Simulation summary

The reaction C2H6ClOSi* + H* → C2H7ClOSi at a full inhibitor layer of dichlorodimethylsilane (bound by SiMe2Cl2 + H* → SiC2H6Cl* + HCl; 3.6 per nm²) on a-Al₂O₃ slab with 7.2 surface OH per nm² (slab cell with a surface area of 1.11 nm²) was studied in transition-state theory on rev-vdW-DF2//r²SCAN+rVV10 (remark: r2SCAN+rVV10 missed its lab check on layers' densities and losses; one patch of a glass that a learned potential made; the loss may only thin the layer; the slab has a lower form), where its log10 of the site-normalized net reaction rate in s⁻¹ at 150 °C, with competing channels neglected equals 6.7, its log10 of the site-normalized net reaction rate in s⁻¹ at 250 °C, with competing channels neglected equals 8.0, its log10 of the site-normalized net reaction rate in s⁻¹ at 350 °C, with competing channels neglected equals 8.8 and its log10 of the site-normalized net reaction rate in s⁻¹ at 450 °C, with competing channels neglected equals 9.4.
The reaction Hf(MeCp)2Me(OMe) → Hf(MeCp)2(OMe)* + Me* (opening one of the surface's Si-O bonds; Hf(MeCp)2Me(OMe) = methoxo(methyl)bis(methylcyclopentadienyl)hafnium) on noncrystalline SiO₂ with a surface Si-CH₃ concentration of 4.1 per nm² (lateral cell area 1.45 nm², under 10 Pa of gas) was studied in transition-state theory on r²SCAN+rVV10 (remark: this method missed its lab check on sticking probabilities; a lower path may exist; may include the release of crowding strain; one patch of a glass that a learned potential made; the slab may have a lower form), where its log10 of the site-normalized net reaction rate in s⁻¹ at 150 °C, with competing channels neglected equals -20.7, its log10 of the site-normalized net reaction rate in s⁻¹ at 250 °C, with competing channels neglected equals -17.5, its log10 of the site-normalized net reaction rate in s⁻¹ at 350 °C, with competing channels neglected equals -15.3 and its log10 of the site-normalized net reaction rate in s⁻¹ at 450 °C, with competing channels neglected equals -13.7.
The reaction MoCl5 → MoCl4* + Cl* at a full inhibitor layer of pentanenitrile (bound by BuCN → C5H8N* + ½ H2; 2.7 per nm²), less one molecule per cell, on clean W(110) (lateral cell area 1.48 nm², under 10 Pa of gas) was studied in transition-state theory on rev-vdW-DF2//r²SCAN+rVV10 (remark: not checked against measurements; from a constrained structure, not a true saddle; its electronic state is in doubt; other bonds change too; with estimated vibrations), where its log10 of the site-normalized net reaction rate in s⁻¹ at 250 °C, with competing channels neglected equals 4.1, its log10 of the site-normalized net reaction rate in s⁻¹ at 400 °C, with competing channels neglected equals 4.1 and its log10 of the site-normalized net reaction rate in s⁻¹ at 550 °C, with competing channels neglected equals 4.0.
The reaction AlMe3 → AlMe2* + Me* (AlMe3 = trimethylaluminium) at a full inhibitor layer of acetic acid (bound by AcOH → C2H3O2* + ½ H2; 7.6 per nm²) on clean Ru(0001) (lateral cell area 1.57 nm², under 10 Pa of gas) was studied in transition-state theory on r²SCAN+rVV10 (remark: not checked against measurements; from a constrained structure, not a true saddle; the final products' energy is unknown; the inhibitors move aside, over an unknown barrier; with estimated vibrations), where its log10 of the site-normalized net reaction rate in s⁻¹ at 150 °C, with competing channels neglected equals -30.2, its log10 of the site-normalized net reaction rate in s⁻¹ at 250 °C, with competing channels neglected equals -24.7 and its log10 of the site-normalized net reaction rate in s⁻¹ at 350 °C, with competing channels neglected equals -20.9.
The reaction CoCp2 → CoC5H5* + C5H5* (CoCp2 = bis(cyclopentadienyl)cobalt) on clean Cu(111) (lateral cell area 0.88 nm², under 10 Pa of gas) was studied in transition-state theory on rev-vdW-DF2//r²SCAN+rVV10 (remark: this method missed its lab check on sticking probabilities; a higher saddle may lie on the way; with estimated vibrations), where its log10 of the site-normalized net reaction rate in s⁻¹ at 150 °C, with competing channels neglected equals -8.6, its log10 of the site-normalized net reaction rate in s⁻¹ at 250 °C, with competing channels neglected equals -7.2, its log10 of the site-normalized net reaction rate in s⁻¹ at 350 °C, with competing channels neglected equals -6.5 and its log10 of the site-normalized net reaction rate in s⁻¹ at 450 °C, with competing channels neglected equals -7.4.
The reaction Ru(chd)(CO)2* + H2 → Ru(chd)(CO)2(H2) (which leaves the surface) on amorphous Si3N4 with 4.3 NH2 and 4.3 NH per nm², carrying the product of Ru(chd)(CO)3 → Ru(chd)(CO)2* + CO (lateral cell area 1.16 nm², under 10 Pa of gas) was studied in transition-state theory on HSE06-D3(BJ)//r²SCAN+rVV10 (remark: not checked against measurements; its edge-sharing tetrahedra may be unusually reactive; one patch of a glass that a learned potential made; the slab has a lower form), where its log10 of the site-normalized net reaction rate in s⁻¹ at 150 °C, with competing channels neglected equals -4.4, its log10 of the site-normalized net reaction rate in s⁻¹ at 250 °C, with competing channels neglected equals -2.8, its log10 of the site-normalized net reaction rate in s⁻¹ at 350 °C, with competing channels neglected equals -1.6 and its log10 of the site-normalized net reaction rate in s⁻¹ at 450 °C, with competing channels neglected equals -0.8.
Within transition-state theory on rev-vdW-DF2//r²SCAN+rVV10, the reaction O-[C3H9Si]* + Hf(NMe2)4 → O-Hf(NMe2)3* + [C3H9Si]NMe2 (Hf(NMe2)4 = tetrakis(dimethylamido)hafnium) at a full inhibitor layer of (dimethylamino)trimethylsilane (bound by SiMe3(NMe2) + H* → SiC3H9* + C2H7N; 3.4 per nm²), less one molecule per cell, on a-TiO₂ slab with 4.1 surface OH per nm² (lateral cell area 1.46 nm², under 10 Pa of gas) (remark: not checked against measurements; an unconfirmed saddle; one patch of a glass that a learned potential made; with estimated vibrations) is found to have a log10 of the site-normalized net reaction rate in s⁻¹ at 150 °C, with competing channels neglected of -22.2, a log10 of the site-normalized net reaction rate in s⁻¹ at 250 °C, with competing channels neglected of -19.1 and a log10 of the site-normalized net reaction rate in s⁻¹ at 350 °C, with competing channels neglected of -17.0.
The reaction Si-H* + PCl3 → Si-Cl* + PHCl2 on Si₀.₅Ge₀.₅(100)-(2×1):H (1 H per dimer atom) (lateral cell area 1.22 nm², under 10 Pa of gas) was studied in transition-state theory on rev-vdW-DF2//r²SCAN+rVV10 (remark: this method missed its lab check on sticking probabilities; one random arrangement of the alloy; the saddle covers only part of the step; with estimated vibrations), where its log10 of the site-normalized net reaction rate in s⁻¹ at 150 °C, with competing channels neglected equals -10.6, its log10 of the site-normalized net reaction rate in s⁻¹ at 250 °C, with competing channels neglected equals -8.6, its log10 of the site-normalized net reaction rate in s⁻¹ at 350 °C, with competing channels neglected equals -7.1 and its log10 of the site-normalized net reaction rate in s⁻¹ at 450 °C, with competing channels neglected equals -6.1.
The reaction [C4H9S]* + Hf(NMe2)4 → NMe2* + [C4H9S]Hf(NMe2)3 (Hf(NMe2)4 = tetrakis(dimethylamido)hafnium) at a full inhibitor layer of butanethiol (bound by BuSH + OH* → C4H9S* + H2O; 5.7 per nm²) on wurtzite CoO(0001) with 5.7 bridging OH per nm² (a model of native cobalt oxide) (lateral cell area 1.40 nm², under 10 Pa of gas) was studied in transition-state theory on r²SCAN+rVV10 (remark: not checked against measurements; from a constrained structure, not a true saddle; the final products' energy is unknown; with estimated vibrations), where its log10 of the site-normalized net reaction rate in s⁻¹ at 150 °C, with competing channels neglected equals -91.2, its log10 of the site-normalized net reaction rate in s⁻¹ at 250 °C, with competing channels neglected equals -74.8 and its log10 of the site-normalized net reaction rate in s⁻¹ at 350 °C, with competing channels neglected equals -63.6.
The reaction C6H11O* + H2 → C6H12O + H* at a full inhibitor layer of 3-hexyne (bound by hexyne + H* → C6H11*; 2.8 per nm²) on Cu₂O(100) with 5.6×10¹⁴ cm⁻² bridging OH (copper native oxide model) (lateral cell area 1.43 nm², under 10 Pa of gas) was studied in transition-state theory on optB88-vdW//r²SCAN+rVV10 (remark: r2SCAN+rVV10 missed its lab check on layers' densities and losses; an unconfirmed saddle; with estimated vibrations), where its log10 of the site-normalized net reaction rate in s⁻¹ at 150 °C, with competing channels neglected equals -8.4, its log10 of the site-normalized net reaction rate in s⁻¹ at 250 °C, with competing channels neglected equals -6.1, its log10 of the site-normalized net reaction rate in s⁻¹ at 350 °C, with competing channels neglected equals -4.6 and its log10 of the site-normalized net reaction rate in s⁻¹ at 450 °C, with competing channels neglected equals -3.5.
The reaction APTES → Si(OEt)2(C3H8N)* + OEt* (with further changes of bonds; APTES = (3-aminopropyl)triethoxysilane) on a-HfO₂ slab with 6.7 surface OH per nm² (lateral cell area 1.19 nm², under 10 Pa of gas) was studied in transition-state theory on HSE06-D3(BJ)//r²SCAN+rVV10 (remark: r2SCAN+rVV10 missed its lab check on sticking probabilities; a lower path may exist; one patch of a glass that a learned potential made; other bonds change too; the product can fall back, so it assumes a further step that takes 1 s), where its log10 of the site-normalized net reaction rate in s⁻¹ at 150 °C, with competing channels neglected equals -1.1, its log10 of the site-normalized net reaction rate in s⁻¹ at 250 °C, with competing channels neglected equals 1.2, its log10 of the site-normalized net reaction rate in s⁻¹ at 350 °C, with competing channels neglected equals 2.2 and its log10 of the site-normalized net reaction rate in s⁻¹ at 450 °C, with competing channels neglected equals 0.0.
The reaction RuO3(OH)* + H2 → (RuO3(OH)·H2)* (with its H-H bond parted) on hydroxylated monoclinic ZrO2(-111), with 4.5 bridging OH per nm², carrying the product of O-H* + RuO4 → O-RuO3(OH)* (1.33 nm² cell, gas at 10 Pa) was studied in transition-state theory on optB88-vdW//r²SCAN+rVV10 (remark: not checked against measurements), where its log10 of the site-normalized net reaction rate in s⁻¹ at 150 °C, with competing channels neglected equals 1.3, its log10 of the site-normalized net reaction rate in s⁻¹ at 250 °C, with competing channels neglected equals 1.6, its log10 of the site-normalized net reaction rate in s⁻¹ at 350 °C, with competing channels neglected equals 1.8 and its log10 of the site-normalized net reaction rate in s⁻¹ at 450 °C, with competing channels neglected equals 1.9.
The reaction [C4H7O]* + Ru(EtCp)2 → EtCp* + [C4H7O]Ru(EtCp)* (Ru(EtCp)2 = bis(ethylcyclopentadienyl)ruthenium) at a full inhibitor layer of butanal (bound by butanal → C4H7O* + ½ H2; 5.9 per nm²), less one molecule per cell, on clean Mo(110) (lateral cell area 1.54 nm², under 10 Pa of gas) was studied in transition-state theory on optB88-vdW//r²SCAN+rVV10 (remark: not checked against measurements; from a constrained structure, not a true saddle; the final products' energy is unknown; with estimated vibrations), where its log10 of the site-normalized net reaction rate in s⁻¹ at 150 °C, with competing channels neglected equals -63.1, its log10 of the site-normalized net reaction rate in s⁻¹ at 250 °C, with competing channels neglected equals -51.3 and its log10 of the site-normalized net reaction rate in s⁻¹ at 350 °C, with competing channels neglected equals -43.3.
The reaction Ru(tmm)(CO)3 → Ru(tmm)(CO)2* + CO* (Ru(tmm)(CO)3 = tricarbonyl(trimethylenemethane)ruthenium) at a full inhibitor layer of aniline (bound by aniline → C6H6N* + ½ H2; 4.5 per nm²) on TiN (100), bare (lateral cell area 1.78 nm², under 10 Pa of gas) was studied in transition-state theory on r²SCAN+rVV10 (remark: not checked against measurements; from a constrained structure, not a true saddle; its electronic state is in doubt; the final products' energy is unknown; the inhibitors move aside, over an unknown barrier; with estimated vibrations), where its log10 of the site-normalized net reaction rate in s⁻¹ at 150 °C, with competing channels neglected equals -52.2, its log10 of the site-normalized net reaction rate in s⁻¹ at 250 °C, with competing channels neglected equals -42.7 and its log10 of the site-normalized net reaction rate in s⁻¹ at 350 °C, with competing channels neglected equals -36.2.
Within transition-state theory on optB88-vdW//r²SCAN+rVV10, the reaction OH* + BuPO3H2 → O2P(OH)Bu* + H2O (BuPO3H2 = butylphosphonic acid) on disordered RuO₂ adlayer on Ru(0001) with surface OH coverage of 3.8 per nm² (model of native RuOx on Ru) (lateral cell area 1.57 nm², under 10 Pa of gas) (remark: r2SCAN+rVV10 missed its lab check on sticking probabilities; a lower, reacted state exists; its electronic state is in doubt; no saddle was found; one patch of a glass that a learned potential made; the path is probably at a poor site; with estimated vibrations) is found to have a log10 of the site-normalized net reaction rate in s⁻¹ at 150 °C, with competing channels neglected of 1.4, a log10 of the site-normalized net reaction rate in s⁻¹ at 250 °C, with competing channels neglected of 4.0, a log10 of the site-normalized net reaction rate in s⁻¹ at 350 °C, with competing channels neglected of 4.2 and a log10 of the site-normalized net reaction rate in s⁻¹ at 450 °C, with competing channels neglected of 4.2.